When KLiZnO$_{2}$ in P3m1, #156 is calculated with DFT-r2SCAN, the mean phonon thermal conductivity κ$_{ph}$ at a temperature of 300 K is 6.754 W/(m·K), the lattice thermal conductivity κ$_{⊥}$ (normal to c) at room temperature is 7.743 W/(m·K), the lattice thermal conductivity in the c direction at room temperature is 4.776 W/(m·K) and the average κ$_{L}$ at room temperature (isotopically pure) is 6.865 W/(m·K).
We ran DFT-r2SCAN on KMg$_{2}$Cd$_{2}$As$_{3}$ in R-3m, #166 and found that its mean phonon thermal conductivity κ$_{ph}$ at a temperature of 300 K is 1.829 W/(m·K), its lattice thermal conductivity κ$_{⊥}$ (normal to c) at room temperature is 2.274 W/(m·K), its lattice thermal conductivity in the c direction at room temperature is 0.939 W/(m·K) and its average κ$_{L}$ at room temperature (isotopically pure) is 1.841 W/(m·K).